DFT results

[PBEsol] CsBiO2 in C2/c, substitutional Sb impurity at the Bi site (Sb_Bi), sublattice concentration 1/8: substitution energy = -0.62 eV